Simulation summary

As22Se40.6Te37.4 glass | r2SCAN+D3 (remark: a learned potential made the glass) | form. energy: 0.047 eV/atom
SiBCaOxNy glass (Si:B:Ca = 62:28:10, O:N = 42:58) | r2SCAN+rVV10 (remark: a learned potential made the glass) | ε_∞: 3.16 | static dielectric constant ε_0: 7.13
Si–C–H glass (14 at.% Si, 65 at.% C and 21 at.% H, 1.864 g/cm3) | r2SCAN+rVV10 (remark: a learned potential made the glass; this method failed its lab check; its conductivities tend to be low) | κ_AF(100 K): 0.350 W m-1 K-1 | κ_AF(150 K): 0.532 W m-1 K-1 | κ_AF(200 K): 0.672 W m-1 K-1 | κ_AF(250 K): 0.778 W m-1 K-1 | κ_AF(400 K): 0.969 W m-1 K-1 | κ_AF(500 K): 1.04 W m-1 K-1
La0.56Al0.33Zr0.11O1.555 glass | r2SCAN+rVV10 (remark: a learned potential made the glass; this method failed its lab check; its conductivities tend to be low) | κ_AF(300 K): 0.770 W m-1 K-1 | 300 K thermal diffusivity: 0.357 mm²/s
As19Ge6Se75 glass | r2SCAN+rVV10 (remark: a learned potential made the glass; its conductivities tend to be high) | Cahill–Pohl κ_min at 300 K: 0.25 W m-1 K-1 | high-temperature k_min from the Cahill model: 0.25 W m-1 K-1 | longitudinal sound velocity: 2.10 km/s | shear wave speed: 1.13 km/s
B12Co83Cr5 glass | r²SCAN (remark: a learned potential made the glass; some cells are partly ordered; this method failed its lab check) | κ_L(300 K): 0.96 W m-1 K-1
amorphous Hf66Si21Al13 oxide | r2SCAN+rVV10 (remark: a learned potential made the glass) | density (d): 7.195 g/cm3 | Young's modulus: 124.486 GPa | average cation coordination: 5.532 | average bond distance: 2.001 Å | energy of formation from the elements: -3.486 eV/atom
SiOxNy glass (O:N = 82:18) | r2SCAN+rVV10 (remark: a learned potential made the glass; this method failed its lab check; its conductivities tend to be low) | κ_AF(100 K): 0.453 W m-1 K-1 | κ_AF(150 K): 0.661 W m-1 K-1 | κ_AF(200 K): 0.810 W m-1 K-1 | κ_AF(250 K): 0.919 W m-1 K-1 | κ_AF(400 K): 1.11 W m-1 K-1 | κ_AF(500 K): 1.19 W m-1 K-1
amorphous Zn71Mg29 oxide | r²SCAN (remark: a learned potential made the glass) | static dielectric constant ε_0: 11.589
amorphous SiO2-B2O3-Y2O3 (molar ratio 52.9:25.7:21.3) | r2SCAN+rVV10 (remark: a learned potential made the glass) | ε_∞: 2.72 | static dielectric constant ε_0: 8.68
Ag18Te82 glass | r2SCAN+rVV10 (remark: a learned potential made the glass) | constant-volume specific heat (harmonic approximation, 100 K): 0.175 J/g·K | constant-volume specific heat (harmonic approximation, 150 K): 0.188 J/g·K | constant-volume specific heat (harmonic approximation, 200 K): 0.194 J/g·K | constant-volume specific heat (harmonic approximation, 250 K): 0.196 J/g·K | constant-volume specific heat (harmonic approximation, 300 K): 0.198 J/g·K | constant-volume specific heat (harmonic approximation, 400 K): 0.199 J/g·K
Si0.39Al0.36B0.25O1.695 glass | r2SCAN+rVV10 (remark: a learned potential made the glass; the cells have voids) | constant-volume specific heat (harmonic approximation, 500 K): 1.04 J/g·K | constant-volume specific heat (harmonic approximation, 600 K): 1.11 J/g·K
Sn0.68Ga0.21Hf0.11O1.895 glass | r²SCAN (remark: a learned potential made the glass) | static dielectric constant ε_0: 14.050
Hf0.57W0.38La0.05O2.355 glass | r2SCAN+rVV10 (remark: a learned potential made the glass) | density (d): 7.524 g/cm3 | Young's modulus: 81.645 GPa | average cation coordination: 5.849 | average bond distance: 2.038 Å | energy of formation from the elements: -3.055 eV/atom
Zn0.4Sn0.39Mg0.21O1.39 glass | r2SCAN+rVV10 (remark: a learned potential made the glass) | mean Born effective charge (BEC) on magnesium atoms: 2.10 e | mean Born effective charge (BEC) on oxygen atoms: -2.03 e | mean Born effective charge (BEC) on tin atoms: 3.88 e | mean Born effective charge (BEC) on zinc atoms: 2.17 e
Ta0.59Al0.41O2.09 glass | r2SCAN+rVV10 (remark: a learned potential made the glass; this method failed its lab check; its conductivities tend to be low) | κ_AF(600 K): 0.877 W m-1 K-1